Calculated properties

ZnSnSb2 (I-42d) (+2.4% biaxial strain in the (001) plane) was studied in DFT-PBEsol, where its strain energy E_s equals 6.965 meV/atom and its average in-plane stress (tensile positive) equals 1.509 GPa. Within DFT-PBEsol, HfC (R3m) (biaxially strained by -1.2% in the (11-20) plane) is found to have a strain energy E_s of 1.587 meV/atom and an average in-plane stress (tensile positive) of -1.181 GPa.